Compound	Symmetry	System	Functional	Result	lab value
ordered MgSn₀.₅Si₀.₅P₂	I4̄, no. 82	-	r2SCAN meta-GGA	mass per unit volume 2.90 g/cm^3; energy above the convex hull of competing phases 4 meV atom⁻¹; crystal binding energy relative to isolated atoms 3.58 eV/atom	-
SrNb2O6	Pnma	-	r2SCAN meta-GGA	mass per unit volume 5.16 g/cm^3; energy above the convex hull of competing phases -31 meV atom⁻¹; crystal binding energy relative to isolated atoms 6.65 eV/atom	SrNb2O6 (monoclinic, P21/c): density 5.11 g/cm³ (298 K)
Y₂Tc₃Si₄	P2₁/c, no. 14	-	r2SCAN meta-GGA	mass per unit volume 6.69 g/cm^3; energy above the convex hull of competing phases -27 meV atom⁻¹; crystal binding energy relative to isolated atoms 5.83 eV/atom; Fermi-level density of states 0.45 per eV per atom	-
Mn3Pt7	C2/m	-	r2SCAN meta-GGA	mass per unit volume 16.99 g/cm^3; energy above the convex hull of competing phases 20 meV atom⁻¹; crystal binding energy relative to isolated atoms 5.47 eV/atom; Fermi-level density of states 0.66 per eV per atom	-
ZnGa₄As₄S	R3m, no. 160	-	r2SCAN meta-GGA	mass per unit volume 5.05 g/cm^3; energy above the convex hull of competing phases 23 meV atom⁻¹; crystal binding energy relative to isolated atoms 3.25 eV/atom	-
Co₅Ni₇	Cmmm, no. 65	-	r2SCAN meta-GGA	mass per unit volume 9.22 g/cm^3; energy above the convex hull of competing phases 19 meV atom⁻¹; crystal binding energy relative to isolated atoms 4.69 eV/atom; Fermi-level density of states 0.80 per eV per atom	-
Cs2BeF4	Pnma	-	r²SCAN+rVV10	mass per unit volume 4.50 g/cm^3; energy above the convex hull of competing phases -42 meV atom⁻¹; crystal binding energy relative to isolated atoms 4.65 eV/atom	-
Fe₃Ir₅	Cmmm, no. 65	-	r2SCAN meta-GGA	mass per unit volume 17.27 g/cm^3; energy above the convex hull of competing phases 40 meV atom⁻¹; crystal binding energy relative to isolated atoms 6.30 eV/atom; Fermi-level density of states 0.82 per eV per atom	-
ZrTaC₂	R3̄m, no. 166	-	r²SCAN+rVV10	mass per unit volume 10.31 g/cm^3; energy above the convex hull of competing phases -18 meV atom⁻¹; crystal binding energy relative to isolated atoms 8.36 eV/atom; Fermi-level density of states 0.27 per eV per atom	-
Mg8B56N	Pmm2	no spin	r2SCAN meta-GGA	mass per unit volume 2.63 g/cm^3; crystal binding energy relative to isolated atoms 5.76 eV/atom; Fermi-level density of states 0.06 per eV per atom	-
Ti₃Co₂Ga₃	P4/mmm, no. 123	-	r2SCAN meta-GGA	mass per unit volume 6.96 g/cm^3; energy above the convex hull of competing phases 117 meV atom⁻¹; crystal binding energy relative to isolated atoms 4.40 eV/atom; Fermi-level density of states 0.60 per eV per atom	-
BaCrF₅	P2₁2₁2₁, no. 19	-	r²SCAN+U	mass per unit volume 4.83 g/cm^3; energy above the convex hull of competing phases -77 meV atom⁻¹	-
AgCuZnGeTe₄	I4̄, no. 82	-	r2SCAN meta-GGA	mass per unit volume 5.91 g/cm^3; energy above the convex hull of competing phases 3 meV atom⁻¹; crystal binding energy relative to isolated atoms 2.88 eV/atom	-
Fe2Co3Al	P-3m1	-	r2SCAN meta-GGA	mass per unit volume 7.66 g/cm^3; energy above the convex hull of competing phases -2 meV atom⁻¹; crystal binding energy relative to isolated atoms 4.86 eV/atom; Fermi-level density of states 0.15 per eV per atom	-
Zr2TiTe4	C2/m	-	r²SCAN+rVV10	mass per unit volume 6.66 g/cm^3; energy above the convex hull of competing phases -1 meV atom⁻¹; crystal binding energy relative to isolated atoms 4.86 eV/atom; Fermi-level density of states 0.51 per eV per atom	-
BaCa2(AsO4)2	C2/c	-	r²SCAN+rVV10	mass per unit volume 4.69 g/cm^3; energy above the convex hull of competing phases 31 meV atom⁻¹; crystal binding energy relative to isolated atoms 5.27 eV/atom	-
NaGeTaO₅	C2/c, no. 15	-	r2SCAN meta-GGA	mass per unit volume 5.76 g/cm^3; energy above the convex hull of competing phases -4 meV atom⁻¹; crystal binding energy relative to isolated atoms 5.86 eV/atom	-
Mn2V3O8	C2/m	-	r2SCAN meta-GGA	mass per unit volume 4.68 g/cm^3; energy above the convex hull of competing phases 37 meV atom⁻¹; crystal binding energy relative to isolated atoms 5.75 eV/atom	-
Pd3In	Pm-3m	-	r2SCAN meta-GGA	mass per unit volume 11.25 g/cm^3; energy above the convex hull of competing phases 30 meV atom⁻¹; crystal binding energy relative to isolated atoms 4.14 eV/atom; Fermi-level density of states 0.75 per eV per atom	-
Sr₅Nb₅O₁₇	Immm, no. 71	-	DFT (PBEsol)	mass per unit volume 5.28 g/cm^3; energy above the convex hull of competing phases -1 meV atom⁻¹; Fermi-level density of states 0.09 per eV per atom	-
As₂Te	P3̄m1, no. 164	-	r²SCAN+D4	mass per unit volume 6.12 g/cm^3; energy above the convex hull of competing phases 53 meV atom⁻¹; Fermi-level density of states 0.05 per eV per atom	-
Pd₂AuBi	Fm3̄m, no. 225	-	r2SCAN meta-GGA	mass per unit volume 14.10 g/cm^3; crystal binding energy relative to isolated atoms 3.67 eV/atom; Fermi-level density of states 0.33 per eV per atom	-
Hf₅Se₄	I4/m, no. 87	-	r2SCAN meta-GGA	mass per unit volume 10.52 g/cm^3; energy above the convex hull of competing phases 138 meV atom⁻¹; crystal binding energy relative to isolated atoms 5.72 eV/atom; Fermi-level density of states 0.37 per eV per atom	-
In₂Ga₄O₉	P3̄c1, no. 165	-	r2SCAN meta-GGA	mass per unit volume 6.77 g/cm^3; energy above the convex hull of competing phases 49 meV atom⁻¹; crystal binding energy relative to isolated atoms 4.71 eV/atom	-
PbFeV5O11	Cmc21	-	r²SCAN+U	mass per unit volume 5.92 g/cm^3; energy above the convex hull of competing phases 14 meV atom⁻¹	-
Ag2HgSe2	P21/c	-	optB86b-vdW	mass per unit volume 8.39 g/cm^3; energy above the convex hull of competing phases 14 meV atom⁻¹	-
HgInAsSe	R3m, no. 160	-	r²SCAN+rVV10	mass per unit volume 6.83 g/cm^3; energy above the convex hull of competing phases 24 meV atom⁻¹; crystal binding energy relative to isolated atoms 2.61 eV/atom; Fermi-level density of states 0.00 per eV per atom	-
Tl	Fm-3m	no spin	r²SCAN+rVV10	mass per unit volume 11.80 g/cm^3; crystal binding energy relative to isolated atoms 2.34 eV/atom; Fermi-level density of states 0.553 per eV per atom	Tl (hcp, P63/mmc): density 11.85 g/cm³ (298 K), cohesive energy 43 kcal/mol (heat of sublimation)
Li₂HgSnTe₄	I4̄2m, no. 121	-	r²SCAN+rVV10	mass per unit volume 5.43 g/cm^3; energy above the convex hull of competing phases 7 meV atom⁻¹; crystal binding energy relative to isolated atoms 2.73 eV/atom	-
Th4SbTe3	P4/mmm	-	r2SCAN meta-GGA	mass per unit volume 10.31 g/cm^3; energy above the convex hull of competing phases 24 meV atom⁻¹; crystal binding energy relative to isolated atoms 5.32 eV/atom; Fermi-level density of states 0.53 per eV per atom	-
ScInTe₂	R3̄m, no. 166	-	r²SCAN+rVV10	mass per unit volume 5.70 g/cm^3; energy above the convex hull of competing phases 20 meV atom⁻¹; crystal binding energy relative to isolated atoms 3.94 eV/atom; Fermi-level density of states 0.13 per eV per atom	-
FeIr₃	Pm3̄m, no. 221	-	r2SCAN meta-GGA	mass per unit volume 19.05 g/cm^3; energy above the convex hull of competing phases 31 meV atom⁻¹; crystal binding energy relative to isolated atoms 6.59 eV/atom; Fermi-level density of states 0.93 per eV per atom	density 19.3 g/cm³ (chengdeite, X-ray density)